Ba2S [No. 129], V_Ba× (5-fold site), 24-atom cell by r²SCAN -> average nearest-neighbor outward relaxation at the defect site 0.162 Å, greatest distance moved by any host atom 0.362 Å
Na2CdBr4 [Cmmm], neutral Na-on-Cd antisite, 28-atom cell by r²SCAN -> average nearest-neighbor outward relaxation at the defect site 0.151 Å, greatest distance moved by any host atom 0.171 Å
TiMo2NbC4 [P-1], neutral Nb vacancy, 32-atom cell by r²SCAN -> average nearest-neighbor outward relaxation at the defect site 0.013 Å, greatest distance moved by any host atom 0.275 Å
YPt9Ga2 [No. 123], V_Pt× (site 1 of 4), 24-atom cell by r²SCAN -> average nearest-neighbor outward relaxation at the defect site -0.001 Å, greatest distance moved by any host atom 0.014 Å